| Formula | Case | Functional | Remark | q for E_VBM ≤ E_F ≤ E_CBM in a-InGaZn4O7 [e] |
|---|---|---|---|---|
| interstitial Ga atom in the vicinity of the a-HfO2/a-InGaZn4O7 interface | 4.0 Å into the amorphous InGaZn4O7 from interface 2, bonded to 5 O at charge +3 | HSE06 hybrid DFT | one site in one model; shallow levels aren't counted; includes a wider rearrangement of the stack | 3 |